clean (001) surface of C54-TiSi2, HfCl4 adsorbed on a full inhibitor layer of trimethoxy(propyl)silane (bound by Si(nPr)(OMe)3 → SiC5H13O2* + CH3O*; 1.3 per nm²), slab cell with a surface area of 1.57 nm² by transition-state theory on optB88-vdW//r2SCAN+rVV10 (remark: not checked against measurements; the slab has a lower form; with estimated vibrations) => Arrhenius activation energy of molecular desorption (250 °C) 1.29 eV, log10 of the rate constant of molecular desorption in s⁻¹ (150 °C) 2.3, log10 of the rate constant of molecular desorption in s⁻¹ (250 °C) 5.2, log10 of the rate constant of molecular desorption in s⁻¹ (350 °C) 7.2
bare (111)-oriented iridium surface, Cl atom (in Cl3Hf; bonded to Hf; one of 2 alike) of the adsorbed product of the step HfCl4 → HfCl3* + Cl*, adsorbate coverage of 0.98 per nm² by RPBE ΔSCF on r2SCAN+rVV10 geometries (remark: not checked against measurements; the product may have lower forms) => core-level Cl 2p3/2 binding-energy shift (relative to Cl bonded to Hf in gaseous HfCl4, after adding the adsorbate-free surface's work function) -2.45 eV